{"compound": "Mg3WON3", "space_group": "Pm-3m", "method": "DFT-r2SCAN", "volume [Å³ per atom]": 9.5}
{"compound": "NaAlCr4O8(110)", "space_group": "F-43m, #216", "method": "r²SCAN+U", "surface energy per unit area [J m⁻²]": 1.49}
{"compound": "Tl2ZnSiTe4", "space_group": "I-42m, #121", "method": "DFT-r2SCAN", "density ρ [g/cm3]": 6.70, "energy relative to the most stable decomposition products [meV/atom]": 0, "cohesive energy [eV atom⁻¹]": 2.78}
{"compound": "Cu3GeS4", "space_group": "I-42m, #121", "method": "r²SCAN+rVV10", "modulus of elasticity in shear [GPa]": 34, "Young's modulus E [GPa]": 91}
{"compound": "ZnSb2", "space_group": "P21/c", "system": "temperature: 600, bands: hse06, carriers: electrons, doping: 19", "method": "AMSET without the carriers' screening of phonons (r²SCAN's bands fitted to HSE06's, with spin-orbit coupling)", "inverse electron lifetime due to polar phonons in the impurity-free crystal at 600 K [per ps]": 16.0, "thermoelectric power from AMSET for 10¹⁹ electrons/cm³ at 600 K [μV/K]": -321}
{"compound": "ZrNb2", "space_group": "P-3m1, #164", "method": "r²SCAN+D4", "volume [Å³ per atom]": 19.4}
{"compound": "Magnéli phase Ti6O11", "method": "r²SCAN+U", "ΔH_f [eV atom⁻¹]": -3.26, "experimental value": "formation enthalpy = -5248.1 kJ/mol, or -3.1996 eV/atom (298 K)"}
{"compound": "AlZrV2O6", "space_group": "R3, #146", "method": "DFT-HSE06", "calculated energy band gap [eV]": 1.82}